First-principles data

At the r²SCAN+U level, VScO3 in R-3, No. 148 shows an average electron effective mass of 2.40 mₑ.

At the r²SCAN+rVV10 level, Ag2BaGeSe4 in I222, No. 23 shows an average electron effective mass of 0.44 mₑ.

At the DFT (r2SCAN) level, NaSi in C2/c, No. 15 shows an average electron effective mass of 0.44 mₑ.

At the DFT (r2SCAN) level, InBiBa4O8 in Cmmm, No. 65 shows an average electron effective mass of 0.61 mₑ.